- hafnium nitride iodide/BiClTe heterobilayer: HSE06 with r2SCAN's spin-orbit shift calculated lower sheet's gap 1.54 eV, calculated upper sheet's gap 1.37 eV
- tin selenide/tungsten disulfide heterobilayer: HSE06 with r2SCAN's spin-orbit shift calculated lower sheet's gap 2.04 eV, calculated upper sheet's gap 1.51 eV
- MoSeTe on WSeTe: HSE06 with r2SCAN's spin-orbit shift calculated lower sheet's gap 1.49 eV, calculated upper sheet's gap 1.59 eV
- platinum diselenide/MgPSe3 heterobilayer: HSE06 with r2SCAN's spin-orbit shift calculated lower sheet's gap 3.04 eV, calculated upper sheet's gap 1.74 eV
- SnSe on SnS: HSE06 with r2SCAN's spin-orbit shift calculated lower sheet's gap 2.13 eV, calculated upper sheet's gap 1.51 eV
- tungsten ditelluride/WSi2N4 heterobilayer: HSE06 with r2SCAN's spin-orbit shift calculated lower sheet's gap 2.73 eV, calculated upper sheet's gap 1.14 eV
- MoSSe/W0.25Mo0.75Se2 heterobilayer: HSE06 with r2SCAN's spin-orbit shift calculated lower sheet's gap 1.78 eV, calculated upper sheet's gap 1.94 eV
- WSeTe on Mo0.5W0.5Se2: HSE06 with r2SCAN's spin-orbit shift calculated lower sheet's gap 1.76 eV, calculated upper sheet's gap 1.49 eV
- WTe2 on MoTeS: HSE06 with r2SCAN's spin-orbit shift (remark: unreliable, as it has next to no gap) calculated lower sheet's gap 1.49 eV, calculated upper sheet's gap 1.14 eV
- antimonene on BiTeBr: HSE06 with r2SCAN's spin-orbit shift (remark: unreliable, as it has next to no gap) calculated lower sheet's gap 1.41 eV, calculated upper sheet's gap 1.47 eV
- BN on MgAl2Se4: HSE06 with r2SCAN's spin-orbit shift calculated lower sheet's gap 2.10 eV, calculated upper sheet's gap 5.65 eV
- cadmium chloride/tungsten diselenide heterobilayer: HSE06 with r2SCAN's spin-orbit shift calculated lower sheet's gap 1.72 eV, calculated upper sheet's gap 5.39 eV
- gallium telluride/platinum diselenide heterobilayer: HSE06 with r2SCAN's spin-orbit shift calculated lower sheet's gap 1.74 eV, calculated upper sheet's gap 2.11 eV
- CdPSe3 on InSe: HSE06 with r2SCAN's spin-orbit shift calculated lower sheet's gap 2.39 eV, calculated upper sheet's gap 2.37 eV
- WSSe/WTeSe heterobilayer: HSE06 with r2SCAN's spin-orbit shift calculated lower sheet's gap 1.49 eV, calculated upper sheet's gap 1.90 eV
- gallium telluride/hafnium disulfide heterobilayer: HSE06 with r2SCAN's spin-orbit shift calculated lower sheet's gap 2.01 eV, calculated upper sheet's gap 2.11 eV
- bismuth oxyiodide/gallium(II) sulfide heterobilayer: HSE06 with r2SCAN's spin-orbit shift calculated lower sheet's gap 3.30 eV, calculated upper sheet's gap 2.01 eV
- GeBi2Te4 on MoSe2: HSE06 with r2SCAN's spin-orbit shift calculated lower sheet's gap 1.79 eV
- MoTeS/palladium disulfide heterobilayer: HSE06 with r2SCAN's spin-orbit shift calculated lower sheet's gap 2.21 eV, calculated upper sheet's gap 1.49 eV
- magnesium bromide/PtSeS heterobilayer: HSE06 with r2SCAN's spin-orbit shift calculated lower sheet's gap 2.11 eV, calculated upper sheet's gap 5.90 eV
- lanthanum oxyiodide/tin monosulfide heterobilayer: HSE06 with r2SCAN's spin-orbit shift calculated lower sheet's gap 2.13 eV, calculated upper sheet's gap 4.50 eV
- molybdenum diselenide/tungsten sulfoselenide heterobilayer: HSE06 with r2SCAN's spin-orbit shift calculated lower sheet's gap 1.90 eV, calculated upper sheet's gap 1.79 eV
- gallium germanium telluride/zirconium nitride chloride heterobilayer: HSE06 with r2SCAN's spin-orbit shift calculated lower sheet's gap 2.88 eV, calculated upper sheet's gap 1.58 eV
- MoSeTe/magnesium thioaluminate heterobilayer: HSE06 with r2SCAN's spin-orbit shift calculated lower sheet's gap 3.02 eV, calculated upper sheet's gap 1.59 eV
- MoSSe/indium monoselenide heterobilayer: HSE06 with r2SCAN's spin-orbit shift calculated lower sheet's gap 2.39 eV, calculated upper sheet's gap 1.94 eV